Computed values

DFT (r2SCAN) predicts that SrRu2SiBi2 in P4/nmm has a ΔEf of -0.42 eV atom⁻¹. r²SCAN+rVV10 predicts that monoclinic CuAl2SiTe6 in P2/m, No. 10 has a computed minimum direct band gap of 0.43 eV. r²SCAN+rVV10 gives GaSnO2 in C2/m a volume of 14.4 Å³/atom. DFT (r2SCAN) predicts that hexagonal Nb3N2 in P6322, No. 182 has a total magnetic moment per atom of 0.00 μB per atom. DFT (r2SCAN) predicts that monoclinic PdHfO4 in P2/m, No. 10 has a ρ of 8.38 g/cm^3, a formation energy ΔEcp relative to the most competing phases of 37 meV per atom and an E_coh of 5.73 eV atom⁻¹. DFT-PBEsol gives tetragonal Zr3TaW2TcNiC4(001) in P4mm, No. 99 (nonmagnetic calculation) a γ_surf of 1.92 J m-2. DFT (r2SCAN) gives Ti4O in Cmce a total magnetic moment per atom of 0.00 μB per atom. DFT (r2SCAN) gives monoclinic V8GaC4 in C2/m, No. 12 a ΔEf of -0.54 eV atom⁻¹. r²SCAN+rVV10 gives ZrNbMoS5 in P1 a volume of 18.7 Å³/atom. diffusion Monte Carlo on cohesion (with LDA's fixed nodes, against r²SCAN) predicts that Mg4(CN2)N2 in Pnma has a ΔE_coh (DMC − DFT) of -0.08 eV atom⁻¹. DFT (r2SCAN) gives monoclinic GeTaO4 in C2/c, No. 15 a total magnetic moment per atom of 0.00 μB per atom. DFT (r2SCAN) predicts that AgGaSiO5 in Pnnm has a ΔEf of -1.70 eV atom⁻¹.